Calculated properties

r²SCAN+rVV10 run on a free-standing (011) film of 6 cation layers cut from polar orthorhombic (Pca21) Hf0.5Zr0.5O2, polar axis c, Hf and Zr in alternate planes, 1×2 cell, with 1 × (O²⁻ added on the positive face and O²⁻ taken off on the negative face) per 75 Å² cell (remark: not checked against measurements) finished: cation interlayer relaxation Δd_1,2 vs. bulk (counted from the P+ surface) = -17.7 %, cation interlayer relaxation Δd_2,3 vs. bulk (counted from the P+ surface) = 6.0 %, cation interlayer relaxation Δd_3,4 vs. bulk (counted from the P+ surface) = -3.6 %, cation interlayer relaxation Δd_4,5 vs. bulk (counted from the P+ surface) = 12.4 %, cation interlayer relaxation Δd_5,6 vs. bulk (counted from the P+ surface) = -17.3 %